When SiH3CH3 adsorbed on Si-terminated PtSi(011) (axes b < a < c) precovered with 17.7 Pt per nm² (1.58 nm² cell) is calculated with rev-vdW-DF2 (remark: an adsorbed state may be short-lived; it may split as it lands), the d(C–H) in the adsorbate is 1.10 Å, the d(C–Si) in the adsorbate is 1.87 Å and the longest Si–H bond in the adsorbed species is 1.54 Å.

We ran rev-vdW-DF2 on Ta(cyclo[CCHCHCHCH])Cp adsorbed on N-terminated ε-TaN(10-11) (remark: an adsorbate's ring lies on the surface, and has nearly left its metal) and found that its d(C–H) in the adsorbate is 1.14 Å.